r2SCAN meta-GGA gives the Mg-vacancy pair (Mg_{Si}–V_{O}) in quartz (silicon(IV) oxide) in No. 154 (μ_tot(q = -1) = 1 μB, μ_tot(q = -2) = 0 μB, q = -2 in a metastable atomic configuration) (remark: such values missed their lab check) an emission width at 0 K (hole capture at charge -2) of 0.66 eV.
ωB97M-V/SMD//B3LYP-D4 gives the rupture of the Si–O bond of Si(OH)₃-OB(OH)₂ (a molecular model of borosilicate glass) by the H₂F₃⁻ anion in water (with 3 extra explicit water molecules and 1 M etchant, via an associative route) (remark: this method missed its lab check) a gas-phase electronic part of the Gibbs energy barrier at 25 °C of -122.6 kJ/mol, a continuum solvation part of the Gibbs energy barrier at 25 °C of 82.8 kJ/mol, a zero-point part of the Gibbs energy barrier at 25 °C of 16.3 kJ/mol, a thermal enthalpy part of the Gibbs energy barrier at 25 °C of -2.9 kJ/mol and an entropic (-TΔS) part of the Gibbs energy barrier at 25 °C of 60.7 kJ/mol.
RPBE//r²SCAN+rVV10 gives the reaction CH3* + H* → CH2* + H2(g) (elimination from an adsorbed fragment; the group's H leaves with the other site's H, and its C atom bonds to that site) at two bonded surface atoms (In-CH3 and N-H) on otherwise clean InN(101̄0) surface (cell cross-section 1.61 nm² parallel to the surface) (remark: not checked against measurements; other bonds change too) an activation barrier of 3.17 eV and a reverse barrier (from an intermediate) of 1.80 eV.
transition-state theory on rev-vdW-DF2//r²SCAN+rVV10 predicts that the reaction SbH3(g) → SbH2* + H* (dissociative adsorption) at the two atoms of the upper terrace's last dimer (bare Si and bare Si) on stepped Si(001)-(2×1) with rebonded SB steps, H-terminated except at the reaction site (cell cross-section 4.73 nm² parallel to the surface) (remark: r2SCAN+rVV10 missed its lab check on barriers; a barrierless path may exist; a lower path may exist) has a log10 of the rate of crossing the barrier in s⁻¹ (from the gas at 1 Torr, per free site, 400 °C) of 3.9, a log10 of the rate of crossing the barrier in s⁻¹ (from the gas at 1 Torr, per free site, 600 °C) of 3.7, a log10 of the rate of crossing the barrier in s⁻¹ (from the gas at 1 Torr, per free site, 800 °C) of 3.5, a log10 of the rate of crossing the barrier in s⁻¹ (from the gas at 1 Torr, per free site, 1000 °C) of 3.5, a log10 of the rate constant of crossing the barrier in s⁻¹ (from the adsorbed state, 400 °C) of 11.9 and a log10 of the rate constant of crossing the barrier in s⁻¹ (from the adsorbed state, 600 °C) of 12.1.
rev-vdW-DF2 predicts that ring adsorbate cyclo[CCHCHCHCH] on η2-CuAl(001) (Al/Cu-terminated, b < c < a) (remark: this method missed its lab check) has a formation energy (against CH4(g) and H2(g)) of 5.09 eV.
r²SCAN on r²SCAN+rVV10 geometries gives an O atom (bonded to 2 O) of intact adsorbed O3 on fluorinated m-HfO₂(1̄11) at a coverage of 18.3 F atoms nm⁻² (at a coverage of 0.76/nm²) (remark: the surface is metastable, as it has a lower form) a Bader charge of O (ground state) of 0.23 e.
HSE06 on r²SCAN geometries gives a Ga atom (with a share of the trapped electrons; neighbours O at 1.90, 1.95 and 1.95 Å; nearest metal Ga at 2.50 Å; 1.09 Å from the defect) at an O vacancy with one H 3.0 Å away (charge -1; as H on metal; the missing O was bonded to 2 Ga and 2 Zn; the metals nearest to the vacant site are Ga at 1.1 Å, Ga at 1.7 Å, Zn at 2.5 Å, Ga at 3.2 Å and Zn at 3.4 Å) in a-Ga-Zn-O (cation ratio Ga:Zn = 2:1) (remark: such values missed their lab check; a learned potential made the glass; metals trap two of the electrons; includes a lasting rearrangement of the glass) a quadrupole coupling C_Q of ⁷¹Ga of -27.0 MHz and a field-gradient asymmetry η of 0.61.
ωB97M(2) with measured sublimation enthalpies predicts that the reaction Ru(dmpd)2(g) + 1/2 CH3OH(g) → Ru(s) + 2 Hdmpd(g) + 1/2 CO(g) (Hdmpd: 2,4-dimethyl-1,3-pentadiene, dmpd: 2,4-dimethylpentadienyl) (remark: the same calculation in ωB97M-V missed its lab check) has a reaction enthalpy at 298 K of -0.11 eV.
DFT (PBEsol) gives Pb/GaN(101̄0) (single adatom, bare surface) (remark: the same calculation in r2SCAN+rVV10 missed its lab check on barriers; assumes that the spin changes freely along the path) a hopping diffusion barrier in the easiest direction of 0.346 eV and a hopping diffusion barrier in the second easiest direction of 1.255 eV.
LAK on r²SCAN geometries gives an O atom (bonded to 4 In; 3.51 Å from the defect) at an O vacancy (charge 0; the missing O was bonded to 2 In and 1 Ga; nearest metals In at 1.6 Å, Ga at 1.7 Å, In at 2.6 Å, In at 3.3 Å and In at 3.6 Å) in a-In-Ga-O (cation ratio In:Ga = 2:1) (remark: such values missed their lab check; a learned potential made the glass) a quadrupole coupling C_Q of ¹⁷O of -1.73 MHz.
r²SCAN molecular dynamics predicts that the recoil ejection of H from the surface of AlN(0001), with NH2 on three in four of the top Al atoms and NH3 on the rest (kick along the outward normal to the H atom, which has 1 H-N bond to the surface and is outermost, 1.00 nm² cell at 0 K) (remark: not checked against measurements) has a threshold recoil energy of 5.59 eV and a ratio of the threshold recoil energy to the frozen-atom removal energy of 1.13.
HSE06 on r²SCAN geometries gives a Ga atom (bonded to 4 O; 3.81 Å from the defect) at interstitial H (charge -1; as a hydroxyl; nearest metals Ga at 2.2 Å, Zn at 2.3 Å, In at 2.4 Å, In at 3.0 Å and In at 3.0 Å) in amorphous In-Ga-Zn-O (In:Ga:Zn = 2:1:1) (remark: such values missed their lab check; a learned potential made the glass; it may ionize in a larger cell; metals trap two of the electrons, and in HSE06 such forms are almost never as stable as charge +1) a quadrupole coupling C_Q of ⁷¹Ga of -17.7 MHz.
RPBE//rev-vdW-DF2 gives the surface reaction N₂H₄(ads) → 2 NH₂(ads) on Mo(110) with CO preadsorbed at a coverage of 7.1 nm⁻² (1.12 nm² of surface per periodic cell) (remark: not checked against measurements) a reaction energy (each species adsorbed separately) of -2.25 eV.
transition-state theory with Eckart tunneling on PW6B95-D3(BJ)//ωB97X-D3(BJ) predicts that the bimolecular gas-phase exchange RhF₆ + Ga(CH₃)₃ → Rh(CH₃)F₅ + Ga(CH₃)₂F (remark: not checked against measurements; in ωB97M-V at 300 °C it's limited by collisions, so only an upper bound; one step's saddle wasn't found in DFT; overstated, as the saddle lies below the reactants; the pair may be trapped as a complex) has a log10 of the rate constant in cm³ molecule⁻¹ s⁻¹ (100 °C, high-pressure limit) of -9.6, a log10 of the rate constant in cm³ molecule⁻¹ s⁻¹ (200 °C, high-pressure limit) of -9.5, a log10 of the rate constant in cm³ molecule⁻¹ s⁻¹ (300 °C, high-pressure limit) of -9.5 and a log10 of the rate constant in cm³ molecule⁻¹ s⁻¹ (400 °C, high-pressure limit) of -9.5.
r²SCAN+rVV10//rev-vdW-DF2 gives IrF₆ adsorbed on Ir(111) already carrying 5.8 CO adsorbates per square nanometre (1.03 nm² of surface per periodic cell) (remark: the same calculation in rev-vdW-DF2 missed its lab check on clean surfaces) an adsorption energy (negative if bound) of -3.00 eV.
harmonic transition-state theory on RPBE//rev-vdW-DF2 predicts that the dissociation of adsorbed Si₂H₆ into adsorbed SiH₃SiH₂ and H on the I-covered, Si-terminated NbSi₂(101̄2) surface (5.2 I nm⁻²) (1.53 nm² of surface per periodic cell) (remark: the layer rearranges into a higher form than its reference, and a lower one may exist; no saddle, as the path falls straight to the products) has a log10 of the backward rate constant in s⁻¹ (300 °C, per site at unit coverages) of 6.8.
HSE06 hybrid DFT predicts that a B-on-Si substitution (B_{Si}) in zircon-type hafnium(IV) silicate (overall spin moment 1 μB when the defect charge is 0, 0 μB when it is -1) (remark: such values missed their lab check) has an emission width at 0 K (electron capture at charge 0) of 0.61 eV.
PBEsol with a finer k-mesh on r²SCAN+rVV10 geometries gives the short-circuited TiN(111)/Pca2_1-HfO₂(001)/TiN(111) heterostructure with each electrode terminated by its Ti plane (8 cation planes thick, rock-salt TiN strained to fit the film, abrupt single-domain model, polarization counted from cubic fluorite, with 1/2 O removed for each outermost cation at its top interface, at the top electrode) (remark: the same calculation in r2SCAN+rVV10 missed its lab check; electrons in the film probably pin an interface's barrier; includes any change in the interface's bonding) a change in the electron barrier on polarization switching (pointing away from the electrode minus toward it) of 0.69 eV.
harmonic transition-state theory on optB88-vdW//rev-vdW-DF2 predicts that SiH₂I₂(ad) → SiHI₂(ad) + H(ad) on Ni/Si-terminated NiSi(111) precovered with 5.2 × 10¹⁴ I atoms/cm² (1.16 nm² of surface per periodic cell) (remark: the same calculation in rev-vdW-DF2 missed its lab check on clean surfaces' barriers; the layer rearranges into a higher form than its reference, and a lower one may exist) has a log10 of the reaction probability per collision from the gas (300 °C, if the layer doesn't block it) of -7.8.
r2SCAN meta-GGA predicts that a Ga atom (with a share of the trapped electrons; neighbours O at 1.85, 1.94 and 2.00 Å; nearest metal Ga at 2.47 Å; 0.93 Å from the defect) at an O vacancy (charge 0; the missing O was bonded to 2 Ga and 1 Zn; nearest metals Ga at 0.9 Å, Ga at 2.0 Å, Zn at 2.2 Å, Zn at 2.9 Å and Ga at 3.2 Å) in amorphous In-Ga-Zn-O (In:Ga:Zn = 2:3:1) (remark: such values missed their lab check; a learned potential made the glass; includes a lasting rearrangement of the glass) has a quadrupole coupling C_Q of ⁷¹Ga of -22.7 MHz and a field-gradient asymmetry η of 0.69.
BEEF-vdW on rescaled rev-vdW-DF2 geometries gives inward migration of B at the ScSi(010) surface with Sc termination (axes labelled so that c < a < b, coverage 1.7 nm⁻² B, lowest-energy site on the surface to lowest-energy site ≤ 2.15 Å below it) (remark: not checked against measurements) an overall barrier (without zero-point energy) of 0.59 eV.
r2SCAN meta-GGA predicts that antipolar orthorhombic (Pbca) ZrO2 with Ga on 6.25% of the cation sites and compensating vacancies on 1.56% of the O sites (clamped to the polar phase's (001) plane at -2% biaxial strain, in its own lowest orientation, one quasi-random Zr30Ga2O63 cell) (remark: not checked against measurements) has a shortest edge of the pseudocubic cell of 4.960 Å, a middle edge of the pseudocubic cell of 5.175 Å and a longest edge of the pseudocubic cell of 5.256 Å.
r²SCAN with HSE06 band edges predicts that a S-on-O substitution (S_{O}) in magnesium aluminium oxide spinel (remark: a further charge may be stable) has a highest stable charge of 4 e and a lowest stable charge of 0.00 e.
harmonic transition-state theory on optB88-vdW//rev-vdW-DF2 predicts that the dissociation of adsorbed AlH(CH₃)₂ into adsorbed Al(CH₃)₂ and H on the Br-covered, Al-terminated Al₃Ti(110) surface (8.6 Br nm⁻²) (1.4 nm² of surface per periodic cell) (remark: the same calculation in rev-vdW-DF2 missed its lab check on clean surfaces' barriers; the layer has a lower arrangement that the search missed; the surface itself rearranges; counts from the reactant's rearranged layer; may include a further rebuilding of the surface; a lower path, on which other bonds change too, may exist; any barrier to entering the layer is left out) has a log10 of the reaction probability per collision from the gas (300 °C, if the layer doesn't block it) of -0.5.